{"formula": "NiO(100) at zero adsorbate coverage", "case": "etch step CF4(g) → CF3 (on 1 Ni and 1 O) + F (on 1 Ni) (CF4 breaking its C-F bond), 1.38 nm² surface cell", "xc": "r2SCAN+rVV10", "remark": "its electronic state is in doubt; no Hubbard U", "ΔZPE of activation from the adsorbed state [eV]": -0.10, "zero-point vibrational energy correction to the TS energy, with separated reactants as the zero of energy [eV]": -0.09}
{"formula": "TiSi₂", "sg": "Fddd", "case": "vacancy-mediated Au diffusion, replacing silicon, with a silicon-site vacancy as its partner, axes labelled in order of increasing length a, b, c", "xc": "r2SCAN", "Bader charge on Au in the most stable configuration [e]": -1.25, "magnetic moment of Au in the lowest-energy state [μ_B]": 0.0, "ΔV_rel (ground state) [Å^3]": 5.1, "shortest Au–Si interatomic distance in the most stable configuration [Å]": 2.56, "shortest Au–Ti interatomic distance in the most stable configuration [Å]": 2.59}
{"formula": "O-segregated Cu(111)/3C-SiC(1̄1̄1̄) coincidence interface, C-terminated", "case": "most stable solute position, Γ = 1/0.72 atoms/nm², 13:9 interface supercell, twisted by 13.9°, SiC lattice strained -1.4% and -1.4%", "xc": "r2SCAN", "remark": "an idealized interface, with no sites tried inside the SiC", "shortest O-C distance from the solute [Å]": 1.45, "shortest O-Cu distance from the solute [Å]": 1.97, "net Bader charge of the O solute [e]": -1.06, "atomic magnetic moment of the O solute, Hirshfeld partitioning [μ_B]": 0.00, "Voronoi volume V_V of solute O [Å^3]": 11.0}
{"formula": "gas-phase dissociative electron attachment e⁻ + AlMe2(OAc) → AlMe2⁻ + OAc", "xc": "CCSD(T)//ωB97X-D3(BJ)", "remark": "not checked against measurements", "thermochemical threshold at 0 K [eV]": 5.13}
{"formula": "Br-transfer step from adsorbed AlBr₂ to the W(110) surface, AlBr₂* → AlBr* + Br*", "xc": "r2SCAN+rVV10//rev-vdW-DF2", "remark": "this method puts whole depositions too far uphill; a bond is so stretched that an adsorbate may be little more than its pieces", "ΔE_rxn (species adsorbed separately) [eV]": -0.42}
{"formula": "wurtzite GaN alloyed with In at 8.33% of the cation sites", "case": "(0001) thin film under +3% biaxial strain, one quasirandom Ga₄₄In₄N₄₈ supercell", "xc": "LDA", "remark": "not checked against measurements", "clamped static relative permittivity perpendicular to the c axis": 11.09, "static dielectric constant parallel to c at constant strain, ε_∥^S": 11.53}
{"formula": "Ga dangling bond (two As and one O neighbours) near the interface of Al₂O₃ on Ga-terminated GaAs(001)", "case": "0.8 Å into the GaAs from interface 1, the upper cation-terminated (001) face of GaAs against Al2O3, total charge 0, reaction: Ga• + H2 → Ga-H + H", "xc": "RPBE", "remark": "one path at one site in one model; the released atom ends up bonded, not free; the H2 is bound to the site; not checked against measurements", "activation energy of the forward reaction [eV]": 0.70, "energy of the transition state relative to the final state [eV]": 0.59, "reaction energy ΔE_r (E_FS − E_IS) [eV]": 0.11}
{"formula": "rutile SnO₂", "case": "defect pair of a vacant O site and Sn-site Al, charge +2, spin 1/2, about Cs symmetry, nucleus: Sn with 6 O at 2.04 to 2.08 Å, 4.63 Å from the atom with the most spin", "xc": "HSE06", "remark": "the isotropic part lacks core polarization", "principal ¹¹⁹Sn hyperfine coupling constant of smallest magnitude [MHz]": 12.9, "intermediate-magnitude principal component of the tin-119 hyperfine interaction [MHz]": 12.9, "A(¹¹⁹Sn) principal value (largest in magnitude) [MHz]": 13.8}
{"formula": "clean Cu(100) single-crystal surface", "case": "ordered monolayer of the carboxylic acid C3H6O2 (R-COOH → RCOO* + ½ H2, R = ethyl), areal density 4.51 nm⁻², 2-molecule supercell", "xc": "rev-vdW-DF2", "remark": "not checked against measurements", "SAM formation energy per molecule vs the unfunctionalized surface and gas-phase precursor (negative if exothermic) [eV]": -1.05, "area-normalised energy of reaction between the uncoated substrate and the vapour (negative when exothermic) [eV/nm²]": -4.7, "bare-substrate work function [eV]": 4.81}
{"formula": "gas-phase dissociation AlCl3(thf)⁺ → AlCl2(thf) + Cl⁺", "case": "thf: tetrahydrofuran", "xc": "ωB97M-V//ωB97X-D3(BJ)", "remark": "not checked against measurements", "dissociation energy at 0 K [eV]": 8.55}
{"formula": "one phosphorus atom incorporated on the tantalum sublattice of TaSi₂ at 1.2 Å below the silicon-terminated (101̄2) face", "case": "P moves off-site on relaxation", "xc": "BEEF-vdW on rescaled rev-vdW-DF2 geometries", "remark": "the same calculation in rev-vdW-DF2 missed its lab check on pure metals; metastable, as the impurity lies lower away from the site", "substitutional incorporation energy (P source: gaseous PH₃ minus 3/2 H₂, Ta sink: crystalline Ta) [eV]": 2.18}
{"formula": "amorphous Ga-Zn-O with Ga:Zn = 2:1", "case": "O atom (bonded to 1 Ga and 3 Zn; 2.96 Å from the defect) at an O vacancy (charge +2; the missing O was bonded to 1 Ga and 2 Zn; nearest metals Ga at 1.9 Å, Zn at 2.9 Å, Ga at 2.9 Å, Zn at 3.0 Å and Zn at 3.1 Å)", "xc": "LAK on r2SCAN geometries", "remark": "such values missed their lab check; a learned potential made the glass", "oxygen-17 quadrupolar coupling C_Q [MHz]": 4.28}
{"formula": "gaseous Re(O)Me", "case": "name: methyloxorhenium", "xc": "B2GP-PLYP-D3(BJ)//ωB97X-D3(BJ)", "quintet–triplet electronic energy gap (E_Q − E_T) [eV]": 0.30}
{"formula": "interstitial O in amorphous In-Zn oxide (In:Zn = 1:3)", "case": "charge -1, with O bonded to Zn at 1.97 Å, Zn at 2.00 Å, Zn at 2.03 Å, In at 2.20 Å", "xc": "r2SCAN", "remark": "a learned potential made the glass", "atoms-in-molecules (AIM) charge on that oxygen atom [e]": -1.19}
{"formula": "second transition state in the aqueous cleavage of the Si-O bond of SiF3-OGe(OH)3 (a cluster model of SiGe's oxide) by F⁻", "case": "3 further explicit waters, etchant at 1 mol/L, associative path; at this point: Si-O forms", "xc": "B3LYP-D4/C-PCM", "Si(central)–O(leaving) bond length [Å]": 1.695, "abs(ν_imag) [cm⁻¹]": 68, "d(Si–O) of the forming bond [Å]": 2.748, "angle of the bond being formed to the leaving-group bond [deg]": 76}
{"formula": "MgO", "case": "Ni interstitial, electrically neutral, 1x10^20 defects/cc", "xc": "r2SCAN + T-matrix and Boltzmann transport", "remark": "this method missed its lab check; rough, as an atom is too loosely held to be harmonic", "average phonon-defect scattering rate at 2 THz due to force-constant changes only [ns⁻¹]": 79, "average phonon-defect scattering rate at 3 THz due to force-constant changes only [ns⁻¹]": 290, "average phonon-defect scattering rate at 4 THz due to force-constant changes only [ns⁻¹]": 210, "average phonon-defect scattering rate at 6 THz due to force-constant changes only [ns⁻¹]": 200, "average phonon-defect scattering rate at 8 THz due to force-constant changes only [ns⁻¹]": 220, "average phonon-defect scattering rate at 12 THz due to force-constant changes only [ns⁻¹]": 270}
{"formula": "CoSi", "sg": "P2₁3", "case": "Si-site N", "xc": "r2SCAN", "remark": "not checked against measurements", "E_f − E_f,min for N sites, Co-rich limit bounded by zero native defect formation energy [eV]": 0.00, "E_f − E_f,min for N sites, Si-rich limit bounded by zero native defect formation energy [eV]": 2.01, "formation energy above that of the most favorable N site, for chemical potentials at the middle of their allowed range [eV]": 0.43}
{"formula": "Kr–Ba pair (neutral atoms, isolated)", "case": "lowest state identified, negative values mean the barium end is negative", "xc": "scalar-relativistic r2SCAN", "dipole moment at R = 2.4 Å [D]": -1.08, "dipole moment at R = 2.6 Å [D]": -1.65, "dipole moment at R = 2.8 Å [D]": -2.08, "dipole moment at R = 3 Å [D]": -2.33, "dipole moment at R = 3.25 Å [D]": -2.39, "dipole moment at R = 3.5 Å [D]": -2.21}
{"formula": "vapor-phase elimination of atomic F from CF₃CHFCHF₂ to give CF₃CHFCHF", "case": "parent molecule: 1,1,1,2,3,3-hexafluoropropane", "xc": "B2GP-PLYP-D3(BJ)//ωB97X-D3(BJ)", "remark": "not checked against measurements", "bond dissociation energy (BDE) at 0 K [eV]": 4.88}
{"formula": "amorphous In-Zn-O with In:Zn = 2:1", "case": "O atom (bonded to 2 In and 2 Zn; 2.80 Å from the defect) at an O vacancy holding one H (charge +1; as H on metal; the missing O was bonded to 2 In and 2 Zn; nearest metals In at 2.1 Å, Zn at 2.2 Å, Zn at 2.6 Å, In at 2.6 Å and Zn at 3.3 Å)", "xc": "r2SCAN", "remark": "such values missed their lab check; a learned potential made the glass", "oxygen-17 quadrupolar coupling C_Q [MHz]": -2.50, "η_Q": 0.71}
{"formula": "InGaZnO₄ (amorphous, quench rate = 270 K/ps)", "case": "O atom (bonded to 2 Ga at 1.82 to 1.85 Å), defect-free, melt-quenched sample 6", "xc": "HSE06 on r2SCAN geometries", "remark": "such values missed their lab check; a learned potential made the glass; the sign means little, as η is near 1", "oxygen-17 quadrupolar coupling C_Q [MHz]": 4.83}
{"formula": "F-for-O substitution in amorphous In-Ga oxide with 1 In to every 5 Ga", "case": "on a threefold O site with Ga neighbors at 1.85, 1.87 and 1.95 Å in the pristine host, Fermi energy at the conduction band edge, with respect to ½F₂ and ½O₂", "xc": "HISS", "remark": "a learned potential made the glass; not checked against measurements; one site in one model; may include the glass's own relaxation", "energy of formation for charge state +1 [eV]": 0.16}
{"formula": "amorphous SiO₂ surface with 1.4 free OH/nm²", "case": "etch step (*O)3Si(OH) + HCl(g) → (*O)3SiCl + H2O(g) (HCl replacing OH), initial coordination shell of the reacting Si: 4 O at 1.62, 1.63, 1.65 and 1.66 Å, scissile bond 1.62 Å, supercell area 1.45 nm²", "xc": "r2SCAN+rVV10", "remark": "one patch of a glass that a learned potential made; one site of one small amorphous model; the surface is metastable, as it has a lower form", "outward surface dipole change per cell from before to after the step, with any gas-phase product removed [e Å]": 0.02}
{"formula": "Ni₂MgLa₂", "sg": "P4/mbm", "case": "relaxed using the r2SCAN functional", "xc": "r2SCAN + SOC + Boltzmann transport with a constant relaxation time", "remark": "the same calculation in r2SCAN missed its lab check on Hall coefficients for a constant mean free path", "normal Hall coefficient at 295 K (low field along a, negative for n-type conduction) [×10⁻¹⁰ m³/C]": -1.10, "low-field ordinary Hall coefficient R_H at 295 K for B ∥ c [×10⁻¹⁰ m³/C]": -0.007, "ordinary ⟨R_H⟩ (295 K, B → 0, orientation average) [×10⁻¹⁰ m³/C]": -0.736}
{"formula": "Ti-doped wurtzite GaN with Ti on 18.8% of cation sites and charge-compensating vacancies on 6.25% of cation sites", "case": "fully relaxed Ga₃₆Ti₉N₄₈ supercell, one special quasi-random structure", "xc": "r2SCAN+rVV10", "effective coordination number of Ga": 4.0, "average bond length l_av of Ga [Å]": 1.943, "effective coordination number of Ti": 3.8, "average bond length l_av of Ti [Å]": 1.912, "effective coordination number of N": 3.7, "average bond length l_av of N [Å]": 1.936}
{"formula": "bare Mo(110)", "case": "reaction [C4H9S]* + Ru(tmm)(CO)3 → [C4H9S]Ru(tmm)(CO)2* + CO (Ru(tmm)(CO)3 = tricarbonyl(trimethylenemethane)ruthenium) at a full inhibitor layer of butanethiol (bound by BuSH → C4H9S* + ½ H2; 5.9 per nm²), less one molecule per cell,, 1.54 nm² cell, gas at 10 Pa", "xc": "transition-state theory on rev-vdW-DF2//r2SCAN+rVV10", "remark": "not checked against measurements; from a constrained structure, not a true saddle; the separated products may be too high; the top may be a constrained point on the way into the layer; with estimated vibrations", "log₁₀ of the net reaction rate per surface site (s⁻¹) at 150 °C, side reactions ignored": -20.5, "log₁₀ of the net reaction rate per surface site (s⁻¹) at 250 °C, side reactions ignored": -17.1, "log₁₀ of the net reaction rate per surface site (s⁻¹) at 350 °C, side reactions ignored": -14.8}
{"formula": "[TaO(OH)₃(H₂O)₂](aq) + NO₃⁻(aq) + H⁺(aq) ⇌ [Ta(NO₃)(OH)₄(H₂O)](aq) + H₂O", "case": "ligand, in any protonation state: nitrate", "xc": "ωB97M-V/C-PCM//B3LYP-D4 with no outer waters and a literature proton hydration energy", "remark": "not checked against measurements, and ωB97M-V/SMD's mean absolute error on binding constants is 8.1 log units", "log_10 K (25 °C)": 3.9}
{"formula": "a 2-atom Ru cluster on graphene", "case": "unreacted with the surface", "xc": "rev-vdW-DF2", "remark": "the same calculation in r2SCAN+rVV10 missed its lab check", "energy of the heaped or upright form less the flat-lying form [eV]": 0.13}
{"formula": "α-AlF₃ (011̄2) surface with one additional AlF₃ unit on it", "case": "reaction AlH* + F* + H2(g) → AlH2* + HF(g) at the added Al atom (originally bonded to 5 F), 1.92 nm² surface cell", "xc": "rev-vdW-DF2//r2SCAN+rVV10", "remark": "not checked against measurements; a state may be metastable", "ligand-uptake reaction energy [eV]": 2.13}
{"formula": "gas-phase dissociative electron attachment e⁻ + RuCpEt(CO)2 → RuCp(CO)2⁻ + C2H5", "xc": "B2GP-PLYP-D3(BJ)//ωB97X-D3(BJ)", "remark": "not checked against measurements", "thermochemical threshold at 0 K [eV]": 0.20}
{"formula": "amorphous 5:1:3 indium-gallium-zinc oxide", "case": "O atom (bonded to 1 In and 2 Ga; 2.95 Å from the defect) at an O vacancy holding one H (charge -1; as H on metal; the missing O was bonded to 2 In, 1 Ga and 1 Zn; nearest metals Ga at 2.0 Å, In at 2.2 Å, In at 2.2 Å, Zn at 2.3 Å and In at 3.4 Å)", "xc": "r2SCAN", "remark": "such values missed their lab check; a learned potential made the glass; it may ionize in a larger cell; metals trap two of the electrons, and in HSE06 such forms are almost never as stable as charge +1", "oxygen-17 quadrupolar coupling C_Q [MHz]": 5.55, "η_Q": 0.61}
{"formula": "ferroelectric LiTaO3", "sg": "R3c", "case": "B on Li's site", "xc": "HSE06", "remark": "the host's gap is unsure", "(2+/0) CTL above the VBM [eV]": 4.96, "(2+/0) CTL below the CBM [eV]": 0.52}